| compound | symmetry | system | method | remark | result |
|---|---|---|---|---|---|
| GaP | F-43m | S on P's site at the antiphase boundary on (110), after sliding sideways from the ideal structure, charge +1 | HSE06 on r2SCAN geometries (VASP) | not checked against measurements | ΔE_seg (site adjacent to the fault plane, nearest position, negative = segregation favored) 0.554 eV; E_seg at the most stable site near the fault, negative for binding -0.059 eV |
| amorphous In-Ga-Zn oxide (In:Ga:Zn = 5:1:3) | - | In atom (bonded to 5 O and 1 H; to 5 O without the defect; 2.29 Å from the defect) at interstitial H (charge -1; as H on metal; nearest metals In at 1.8 Å, In at 2.3 Å, In at 2.4 Å, Zn at 2.7 Å and In at 3.4 Å) | HSE06 on r2SCAN geometries | such values missed their lab check, which had only other elements; a learned potential made the glass; usually not the lowest form at this charge; includes a lasting rearrangement of the glass | C_Q(¹¹⁵In) 229 MHz |
| Mo(110), with half a layer of O in threefold hollows (2×1) | - | reaction Ru(dmbd)(CO)3 → Ru(dmbd)(CO)2* + CO* (Ru(dmbd)(CO)3 = tricarbonyl(2,3-dimethylbutadiene)ruthenium), 1.12 nm² cell, gas at 10 Pa | transition-state theory on r2SCAN+rVV10 | this method missed its lab check on sticking probabilities; includes a rearrangement of the surface; the product can fall back, so it assumes a further step that takes 1 s; the product is barely a minimum | log10 of the net rate per site in s⁻¹ at 150 °C, for this reaction in the absence of competing ones -2.1; log10 of the net rate per site in s⁻¹ at 250 °C, for this reaction in the absence of competing ones -1.5; log10 of the net rate per site in s⁻¹ at 350 °C, for this reaction in the absence of competing ones -1.2; log10 of the net rate per site in s⁻¹ at 450 °C, for this reaction in the absence of competing ones -1.8 |
| diffusion of the interstitial C along the Σ5 (310)[001] symmetric tilt grain boundary in CsCl-type RhAl | - | - | DFT-PBEsol | not checked against measurements | segregation energy relative to the same defect in bulk RhAl (negative = favourable) -2.86 eV |